Simulation summary

Crystal	Space group	Case	Functional	Remark	P 2p BE shift vs. pristine crystal [eV]
zinc-blende InP	No. 216	substitutional Ir impurity at the In site, charge +2, atom: P with 1 Ir at 2.27 Å and 3 In at 2.66 Å, 2.3 Å from the defect	PBEsol ΔSCF on r2SCAN geometries	such values missed their lab check, which had only other elements; one k-point can split like atoms by about 0.3 eV; less sure, as charge may have moved towards the hole	0.93
zinc-blende GaP	F-43m	S on P's site, charge +1, atom: P with 4 Ga at 2.34 to 2.38 Å, 3.9 Å from the defect	PBEsol ΔSCF on r2SCAN geometries	such values missed their lab check, which had only other elements; one k-point can split like atoms by about 0.3 eV	0.32